DFT results

Compound	System	Functional	Remark	¹¹⁵In NQCC (C_Q) [MHz]
amorphous InGaZnO4 with a low mass density of 5.24 g cm⁻³	In atom (bonded to 6 O; 2.97 Å from the defect) at interstitial H (charge -1; as H on metal; nearest metals Ga at 1.6 Å, Zn at 2.4 Å, Zn at 2.4 Å, Zn at 2.8 Å and In at 3.0 Å)	HSE06 on r2SCAN geometries	such values missed their lab check, which had only other elements; a learned potential made the glass; usually not the lowest form at this charge	-165